Calculated properties

ωB97M-V/SMD//B3LYP-D4 with 12 explicit outer waters gives the uncharged aqueous species [Au(C₂H₃N₃)(OH)] (linear, singlet, ligand bound by 1 ring N, protonated at ring N; ligand, in any protonation state: 1,2,4-triazole) a net IAO charge on the outer-sphere waters of -0.15 e. rev-vdW-DF2//r2SCAN+rVV10 gives the reaction HfCl4 → HfCl3* + Cl* at a full inhibitor layer of butyltrihydroxysilane (bound by Si(nBu)(OH)3 → SiC4H11O3* + ½ H2; 5.4 per nm²) on W(110) (clean surface) (surface cell area 1.48 nm²) (remark: not checked against measurements; the inhibitors move aside, over an unknown barrier; the top may be a constrained point on the way into the layer) an ETS relative to the separated reactants of 3.20 eV and a change in transition-state energy on inhibition, inhibited minus uninhibited, most favourable site on each surface of 5.82 eV.